DFT results

At the r2SCAN+rVV10 level, Mo replacing Cd in wurtzite CdSe (P63mc, #186) (remark: the spin is unsure) shows an unpaired electron count at charge +2 of 2, an unpaired electron count at charge +1 of 3, an unpaired electron count at charge 0 of 4, a Mo local moment for q = +2 (PAW sphere) of 1.65 Bohr magnetons, a Mo local moment for q = +1 (PAW sphere) of 2.37 Bohr magnetons and a Mo local moment for q = 0 (PAW sphere) of 3.05 Bohr magnetons.
At the r2SCAN level, the B interstitial in ferroelectric LiNbO3 (remark: a lower state may be missing) shows an unpaired electron count at charge +3 of 0.0, an unpaired electron count at charge +2 of 1, an unpaired electron count at charge +1 of 0.0 and an unpaired electron count at charge -1 of 0.0.
At the r2SCAN level, the Na interstitial in FeSi-type RuSi (P213, #198) (remark: a lower state may be missing) shows an unpaired electron count at charge +1 of 0.0 and an unpaired electron count at charge 0 of 1.
At the r2SCAN level, Cd replacing Ge in ordered Ge0.25Si0.75 (P-4m2, #115) (alloy with ordered site occupancies) shows an unpaired electron count at charge 0 of 0.0, an unpaired electron count at charge -1 of 1, an unpaired electron count at charge -2 of 0.0 and a Cd local moment for q = -1 (PAW sphere) of 0.06 Bohr magnetons.
At the r2SCAN+rVV10 level, Sn replacing Se in 2H-WSe2 (remark: the spin is unsure) shows an unpaired electron count at charge +1 of 1, an unpaired electron count at charge -1 of 1, an unpaired electron count at charge -2 of 0.0, a Sn local moment for q = +1 (PAW sphere) of 0.10 Bohr magnetons and a Sn local moment for q = -1 (PAW sphere) of 0.13 Bohr magnetons.
At the r2SCAN level, H replacing N in ordered Ga0.125Al0.875N (Cm, #8) (ordered alloy, Wyckoff position 4b coordinated by 3 Al and 1 Ga atoms at 1.90 Å on average) (remark: the spin is unsure) shows an unpaired electron count at charge +2 of 0.0, an unpaired electron count at charge 0 of 0.0, an unpaired electron count at charge -1 of 1 and a H local moment for q = -1 (PAW sphere) of 0.00 Bohr magnetons.
According to r2SCAN, W replacing Hf in ordered Hf0.5Zr0.5O2 (P21, #4) (alloy with ordered site occupancies) (remark: the spin is unsure) has an unpaired electron count at charge +2 of 0.0, an unpaired electron count at charge +1 of 1, an unpaired electron count at charge 0 of 2, an unpaired electron count at charge -1 of 3, an unpaired electron count at charge -2 of 2 and an unpaired electron count at charge -3 of 1.
According to r2SCAN+rVV10, interstitial B in cristobalite-like GeSe2 (I-42d) (remark: the spin is unsure; a lower state may be missing) has an unpaired electron count at charge 0 of 1, an unpaired electron count at charge -1 of 0.0 and a B local moment for q = 0 (PAW sphere) of 0.02 Bohr magnetons.
At the r2SCAN+rVV10 level, In replacing B in hexagonal BN (remark: the spin is unsure) shows an unpaired electron count at charge +1 of 1, an unpaired electron count at charge 0 of 0.0, an unpaired electron count at charge -1 of 1, an unpaired electron count at charge -2 of 0.0, an In local moment for q = +1 (PAW sphere) of 0.00 Bohr magnetons and an In local moment for q = -1 (PAW sphere) of 0.34 Bohr magnetons.
According to r2SCAN, the Ta interstitial in α-quartz GeO2 (remark: the spin is unsure; a lower state may be missing; the guest may have taken a host atom's site) has an unpaired electron count at charge +4 of 1, an unpaired electron count at charge +3 of 0.0, an unpaired electron count at charge +1 of 0.0 and a Ta local moment for q = +4 (PAW sphere) of 0.03 Bohr magnetons.
According to r2SCAN, Ti replacing In in ZnInGaO4 (R3m, #160) has an unpaired electron count at charge +1 of 0.0 and an unpaired electron count at charge 0 of 1.
At the r2SCAN level, Si replacing S in zinc-blende CdS (F-43m, #216) (remark: the spin is unsure) shows an unpaired electron count at charge +4 of 0.0, an unpaired electron count at charge +2 of 0.0, an unpaired electron count at charge -1 of 1 and a Si local moment for q = -1 (PAW sphere) of 0.19 Bohr magnetons.
According to r2SCAN, Sr replacing Hf in ferroelectric orthorhombic HfO2 has an unpaired electron count at charge +2 of 0.0, an unpaired electron count at charge -1 of 1 and an unpaired electron count at charge -2 of 0.0.
At the r2SCAN level, interstitial Cl in YAG (Y3Al5O12) (Ia-3d) (remark: a lower state may be missing) shows an unpaired electron count at charge +3 of 0.0, an unpaired electron count at charge +1 of 0.0 and an unpaired electron count at charge 0 of 1.
According to r2SCAN+rVV10, the B interstitial in 2H-MoSe2 (remark: the spin is unsure; a lower state may be missing) has an unpaired electron count at charge +1 of 0.0, an unpaired electron count at charge 0 of 1, an unpaired electron count at charge -1 of 0.0 and a B local moment for q = 0 (PAW sphere) of 0.04 Bohr magnetons.
At the r2SCAN level, interstitial F in rhombohedral BaTiO3 (R3m) (remark: the spin is unsure; a lower state may be missing) shows an unpaired electron count at charge +1 of 0.0 and an unpaired electron count at charge -1 of 0.0.
At the r2SCAN level, the N interstitial in 3C-SiC (F-43m, #216) (remark: the spin is unsure; a lower state may be missing) shows an unpaired electron count at charge +2 of 1, an unpaired electron count at charge 0 of 1, a N local moment for q = +2 (PAW sphere) of 0.35 Bohr magnetons and a N local moment for q = 0 (PAW sphere) of 0.04 Bohr magnetons.
According to r2SCAN, Ca replacing Zr in polar orthorhombic ZrO2 has an unpaired electron count at charge 0 of 0.0, an unpaired electron count at charge -1 of 1 and an unpaired electron count at charge -2 of 0.0.
At the r2SCAN level, As replacing O in monoclinic Ga2O3 (4i Wyckoff site, 3 Ga neighbours, mean distance 1.87 Å) shows an unpaired electron count at charge +5 of 0.0, an unpaired electron count at charge +1 of 0.0, an unpaired electron count at charge 0 of 1 and an unpaired electron count at charge -1 of 0.0.
At the r2SCAN level, Si replacing Y in cubic Y2O3 (24d site, 6-fold O coordination, mean distance 2.28 Å) shows an unpaired electron count at charge +1 of 0.0 and an unpaired electron count at charge 0 of 1.
At the r2SCAN level, the Cr interstitial in alpha-Al2O3 (R-3c, #167) (remark: a lower state may be missing) shows an unpaired electron count at charge +2 of 2, an unpaired electron count at charge +1 of 1, an unpaired electron count at charge 0 of 0.0, a Cr local moment for q = +2 (PAW sphere) of 1.72 Bohr magnetons and a Cr local moment for q = +1 (PAW sphere) of 0.83 Bohr magnetons.
According to r2SCAN+rVV10, Si replacing As in ordered In0.75Al0.25As (P-43m, #215) (alloy with ordered site occupancies) has an unpaired electron count at charge 0 of 1, an unpaired electron count at charge -1 of 0.0 and a Si local moment for q = 0 (PAW sphere) of 0.12 Bohr magnetons.
According to r2SCAN+rVV10, the Ta interstitial in AlSb (F-43m, #216) (remark: the spin is unsure; a lower state may be missing) has an unpaired electron count at charge +2 of 3, an unpaired electron count at charge +1 of 2, an unpaired electron count at charge 0 of 1, an unpaired electron count at charge -1 of 0.0, a Ta local moment for q = +2 (PAW sphere) of 1.48 Bohr magnetons and a Ta local moment for q = +1 (PAW sphere) of 0.98 Bohr magnetons.
At the r2SCAN+rVV10 level, Co on W's site in 2H-WS2 (P63/mmc) shows an unpaired electron count at charge -2 of 5 and a Co local moment for q = -2 (PAW sphere) of 2.44 Bohr magnetons.
According to r2SCAN, Mg replacing Si in Si2ON2 (Cmc21, #36) (remark: the spin is unsure) has an unpaired electron count at charge +4 of 0.0, an unpaired electron count at charge +2 of 0.0, an unpaired electron count at charge 0 of 2, an unpaired electron count at charge -1 of 1 and an unpaired electron count at charge -2 of 0.0.
According to r2SCAN, the N interstitial in ferroelectric LiTaO3 (R3c, #161) (remark: the spin is unsure; a lower state may be missing) has an unpaired electron count at charge +3 of 0.0, an unpaired electron count at charge +2 of 1, an unpaired electron count at charge 0 of 1, an unpaired electron count at charge -1 of 0.0, an unpaired electron count at charge -3 of 0.0 and a N local moment for q = +2 (PAW sphere) of 0.55 Bohr magnetons.
At the r2SCAN+rVV10 level, the Ru interstitial in GeAsSe (Pnna, #52) (remark: the spin is unsure; a lower state may be missing; the guest may have taken a host atom's site) shows an unpaired electron count at charge -2 of 0.0.
According to r2SCAN, W on Y's site in YAl3N4 (Cm) (an ordered alloy) (remark: the spin is unsure) has an unpaired electron count at charge +3 of 0.0, an unpaired electron count at charge +2 of 1, an unpaired electron count at charge +1 of 2, an unpaired electron count at charge 0 of 1, a W local moment for q = +2 (PAW sphere) of 0.77 Bohr magnetons and a W local moment for q = +1 (PAW sphere) of 1.31 Bohr magnetons.
According to r2SCAN, the P interstitial in rutile MgF2 (remark: the spin is unsure; a lower state may be missing) has an unpaired electron count at charge -2 of 1, an unpaired electron count at charge -3 of 0.0, a P local moment for q = +2 (PAW sphere) of 0.40 Bohr magnetons, a P local moment for q = 0 (PAW sphere) of 0.38 Bohr magnetons and a P local moment for q = -2 (PAW sphere) of 0.36 Bohr magnetons.
According to r2SCAN, the B interstitial in diamond (C) (remark: the spin is unsure; a lower state may be missing; the guest may have taken a host atom's site) has an unpaired electron count at charge 0 of 1 and an unpaired electron count at charge -2 of 1.
At the r2SCAN level, Bi replacing In in ordered In0.125Al0.875N (Cm, #8) (alloy with ordered site occupancies) shows an unpaired electron count at charge +2 of 0.0, an unpaired electron count at charge +1 of 1, an unpaired electron count at charge 0 of 0.0 and a Bi local moment for q = +1 (PAW sphere) of 0.06 Bohr magnetons.
At the r2SCAN level, Y replacing Si in hafnon (HfSiO4) shows an unpaired electron count at charge +3 of 0.0, an unpaired electron count at charge +2 of 1, an unpaired electron count at charge +1 of 0.0, an unpaired electron count at charge 0 of 1 and an unpaired electron count at charge -1 of 0.0.